{"compound": "lanthanum interstitial in amorphous Y2O3", "system": "charge state +3, averaged over the lowest-energy site in each cell", "method": "r²SCAN", "remark": "this method missed its lab check; a learned potential made the glass", "nearest-neighbour distance from La [Å]": 2.27}